Computed values

HSE06-D3(BJ)//r2SCAN+rVV10 with a CCSD(T) cluster correction run on otherwise H-passivated Si(001)-2×1 surface with rebonded SB steps, reaction Si3H8(g) → Si2H5* + SiH3* (dissociative adsorption) at the two atoms of the upper terrace's last dimer (bare Si and bare Si), surface cell area 4.73 nm² (remark: not checked against measurements) finished: product energy referenced to the separated reactants = -2.68 eV
HISS run on chlorine incorporated in place of oxygen in an amorphous oxide of In, Ga and Zn in the atomic ratio 4:1:1, on the oxygen site formerly bound to gallium at 2.00 Å, zinc at 2.07 Å and indium at 2.27 and 2.30 Å (remark: a learned potential made the glass; not checked against measurements; one site in one model; includes a lasting rearrangement of the glass) finished: O vacancy filling energy relative to ½Cl2 (q = +2 empty, q = +1 filled, E_F at the CBM, negative if exothermic) = -1.54 eV
HSE06 on r2SCAN+rVV10 geometries run on anatase-type TiO2 containing 2 interstitial H and 1 Ti-site Mg for every 16 formula units, lowest-energy configuration found, zero stress, space group P1 (remark: not checked against measurements) finished: calculated band gap = 3.68 eV
a mean-field microkinetic model on RPBE//rev-vdW-DF2 (worse than guessing on published processes) run on two-step thermal ALD of Rh on Rh(111) (first CpRh(CH2=CHCH=CH2), then N2H4), doses: 10 Pa for 2 s then 100 Pa for 10 s, with 5 s purges (remark: this model missed its lab check; the precursor already loosens a ligand as it lands; the model has no sink for the precursor's carbon, so any that stays limits growth) finished: ALD window start temperature (temperature scan 50 to 400 °C) = 375 °C
harmonic transition-state theory on rev-vdW-DF2 run on the reaction Rh(cyclo[CCHCHCHCH])(C2H4)2* → Rh(C2H4)2* + cyclo[CCHCHCHCH]* on Al/Rh-terminated RhAl(110) (remark: this method missed its lab check on barriers) finished: log10 k_fwd (s⁻¹) at 200 °C = 8.2, log10 k_fwd (s⁻¹) at 300 °C = 9.0, log10 k_fwd (s⁻¹) at 400 °C = 9.7, 300 °C reverse rate constant per site at unit coverages, log10(k/s⁻¹) = 8.6
DFT-r2SCAN run on indium gallium oxide (amorphous, 1 In per 1 Ga), Ga atom (bonded to 4 O; 3.60 Å from the defect) at an O vacancy holding one H (charge +1; as H on metal; the missing O was bonded to 2 In and 1 Ga; nearest metals Ga at 1.7 Å, In at 2.1 Å, In at 2.8 Å, Ga at 3.1 Å and Ga at 3.2 Å) (remark: such values missed their lab check; a learned potential made the glass) finished: ⁷¹Ga quadrupole coupling constant (C_Q) = -19.5 MHz, asymmetry η_Q of the quadrupole coupling tensor = 0.79
HSE06 on r2SCAN geometries run on amorphous InGaZnO_x (In/Ga/Zn molar ratio 5/1/3), In atom (bonded to 6 O; 3.95 Å from the defect) at an O vacancy (charge 0; the missing O was bonded to 1 Ga and 2 Zn; nearest metals Ga at 1.6 Å, Zn at 1.7 Å, Zn at 1.8 Å, In at 3.0 Å and Ga at 3.4 Å) (remark: such values missed their lab check, which had only other elements; a learned potential made the glass) finished: ¹¹⁵In nuclear quadrupole coupling constant (C_Q) = -140 MHz
r2SCAN+rVV10 run on otherwise H-covered Si(110), reaction B2H6(g) → BH3* + BH3(g) (dissociative adsorption) at two bonded surface atoms (bare Ge and bare Ge), 1.25 nm² cell (remark: the saddle covers only part of the step) finished: transition-state interatomic distance of the B–Ge bond made in the reaction = 2.25 Å, d(B–B) at the TS (bond cleaved) = 1.92 Å, R(B-H) in the transition-state geometry, shorter of the two bonds broken = 1.27 Å, transition-state interatomic distance of the B–H bond broken in the reaction, larger of two values = 1.82 Å, lower limit of the transition-state imaginary frequency = 485 1/cm
r2SCAN with semicore states run on amorphous InGaZnO_x (In/Ga/Zn molar ratio 1/1/2), Ga atom (bonded to 4 O at 1.80 to 1.92 Å) (the higher in coupling of 2 such), sample 2, generated by quenching, no defect introduced (remark: such values missed their lab check; a learned potential made the glass) finished: ⁷¹Ga quadrupole coupling constant (C_Q) = 25.3 MHz
r2SCAN+rVV10 run on 2H-WSe2 [P63/mmc], ruthenium substitutional on tungsten (RuW) finished: nearest-neighbour Ru–Se distance, charge state 0 = 2.43 Å, off-center distance of the Ru dopant, charge state 0 = 0.30 Å
DD-PBE0 on HSE06 geometries run on alpha-quartz SiO2 [P3221], boron–gallium complex (BSi–GaSi), charge -1, spin 1/2, about C1 symmetry, nucleus: Si with 4 O at 1.59 to 1.63 Å, 3.77 Å from the atom with the most spin finished: ∫(ρ↑ − ρ↓) dV over the atom's Voronoi cell = 0.000 electrons
r2SCAN+rVV10//rev-vdW-DF2 run on Al(Me-amd)(CH3) adsorbed on Ni(111), Me-amd: N,N'-dimethylacetamidinate (remark: the same calculation in rev-vdW-DF2 missed its lab check) finished: energy of formation from Al(s), CH4(g), NH3(g) and H2(g) = 2.51 eV
DFT-HSE06 run on cubic SrPtSi [P213], r2SCAN lattice parameters and atomic positions finished: specific Sharvin conductance, (001) plane = 0.171 ×10¹⁵ S/m², specific Sharvin conductance, (110) plane = 0.183 ×10¹⁵ S/m², specific Sharvin conductance, (111) plane = 0.190 ×10¹⁵ S/m²
DFT-HSE06 run on wurtzite AlN [P63mc], magnesium substitutional on aluminum (MgAl), ground-state configuration in each charge state (remark: not checked against measurements) finished: lowest principal elastic dipole moment at charge 0 (positive sign: defect expands the lattice) = 2.9 eV, intermediate eigenvalue of the elastic dipole tensor in charge state 0 (positive for lattice expansion) = 9.6 eV, maximum eigenvalue of the elastic dipole tensor P_ij for q = 0 (positive = expansive) = 9.6 eV
r2SCAN+rVV10//rev-vdW-DF2 run on hexagonal TaSi2 [P6422], (10-10)-oriented surface, outer planes as cut: Si2/Si/Ta2/Si at depths of 0.0/0.7/1.4/2.2 Å (remark: not checked against measurements) finished: E_surf (at mid-range chemical potentials) = 2.37 J/m^2
HSE06 on r2SCAN geometries run on amorphous InGaZnO_x (In/Ga/Zn molar ratio 1/3/2), O atom (neighbours Ga at 1.84 Å (which has 3 O), Zn at 2.15 Å (4 O), In at 2.40 Å (6 O), In at 2.44 Å (6 O); 2.35 Å from the defect) at an O vacancy (charge +1; the missing O was bonded to 1 In and 3 Ga; nearest metals Ga at 1.6 Å, Ga at 1.8 Å, Ga at 2.3 Å, In at 2.4 Å and Ga at 3.2 Å) (remark: not checked against measurements; a learned potential made the glass; this form is never the stable one in HSE06) finished: oxygen-17 isotropic hyperfine coupling (HFC) = -45.0 MHz, smallest-magnitude ¹⁷O A-tensor principal component = -29.1 MHz, oxygen-17 principal hyperfine parameter A of intermediate magnitude = -29.4 MHz, principal ¹⁷O HFCC (largest in magnitude) = -76.5 MHz
RPBE + transition-state theory with r2SCAN vibrations run on orthorhombic HfSi2 [Cmcm], silicon vacancy (VSi) (remark: the same calculation in r2SCAN missed its lab check on diffusion in compounds) finished: log10 of the defect diffusion coefficient along the c axis in cm²/s at 300 °C = -5.6
HSE06 on r2SCAN+rVV10 geometries run on wurtzite AlN with 8.33% In on the cation sublattice, the In atoms filling neighboring basal planes in turn, Al44In4N48 cell at zero stress, uniform ferroelectric switching through the h-BN-like structure (remark: not checked against measurements) finished: transition-state energy for polarization switching, relative to the initial polar state = 271.8 meV per formula unit
DFT-PBEsol run on cubic Cu [Fm-3m], adsorbed atomic N on the (111) surface, N adsorbed at the close-packed B step (triangular microfacet), coordinated to 1 Cu at its base, 2 at its upper edge and 2 in the terrace, one adsorbate every 7.6 Å along the step, unreconstructed stepped (332) with 11.7 Å wide terraces (remark: converged only to about 0.04 eV) finished: WF shift vs. the pristine surface = 0.14 eV
DFT-r2SCAN run on low-density a-InGaZnO4 (ρ = 5.24 g/cm³), O atom (bonded to 3 In and 1 Ga; 3.91 Å from the defect) at an O vacancy (charge 0; the missing O was bonded to 2 In and 1 Zn; nearest metals In at 1.8 Å, Zn at 2.1 Å, In at 2.5 Å, Ga at 3.1 Å and Ga at 3.6 Å) (remark: not checked against measurements; a learned potential made the glass; with the core hole its sign may differ) finished: ΔE_B(O 1s, initial state) with respect to the pristine-film O average = 0.39 eV, initial-state contribution to the O 1s binding energy shift, referenced to the same atom with no defect present = 0.06 eV
optB88-vdW//rev-vdW-DF2 run on F adatom layer on the (0001) face of ruthenium, 1.02 nm² surface supercell (remark: at best metastable in rev-vdW-DF2; a forced packing, past saturation) finished: average formation energy per adsorbate at a coverage of 21.6 nm⁻², relative to gas-phase F2 = -1.94 eV
scalar-relativistic r2SCAN run on isolated neutral Br–Tl diatomic system, head-on impact, CM-frame energies, lowest electronic state obtained (remark: not checked against measurements; lacks spin-orbit coupling, which matters here) finished: r_min at 1 eV = 1.940 Å, r_min at 3 eV = 1.867 Å, r_min at 10 eV = 1.703 Å, r_min at 30 eV = 1.481 Å, r_min at 100 eV = 1.201 Å
DFT-r2SCAN run on cubic RuSi [Pm-3m], free-standing 0.62 nm thick (110) film, 3 monolayers, 300 K, transport along [001], projected onto atomic spheres finished: fraction of the ballistic conductance carried by layer 1 from the top (Ru/Si) = 40.4 %, fraction of the ballistic conductance carried by layer 2 from the top (Ru/Si) = 19.1 %
ωB97X-D3(BJ) run on gaseous Ir(O2CH)3, name: tris(formato)iridium finished: zero-point energy = 2.050 eV